crystal	space group	case	theory	remark	result
AlGaMgSeSTe2	P1, #1	(010) in-plane biaxial strain of +1.5%	HISS	-	computed lowest direct bandgap 3.110 eV
Al2SrC2	P-3m1, #164	(0001) in-plane biaxial strain of +0.8%	Hartree-Fock	-	computed lowest direct bandgap 8.240 eV
SnSiC	P-3m1	+1.5% uniaxial strain along [1-100]	HSE	doubtful	computed lowest direct bandgap 0.206 eV
InNaRb2Cl6	Fm-3m, #225	-	evGW0@r2SCAN	-	computed lowest direct bandgap 6.520 eV; median optical excitation energy 13.19 eV